Calculated properties

r2SCAN predicts that the (11-22) surface of Mn5Ga3 (P63/mcm) has a surface energy of 1.41 J/m^2.

r2SCAN gives the (211) facet of tantalum niobium boride (TaNb₂B₂) (P4/mbm, #127) a surface energy of 3.28 J/m^2.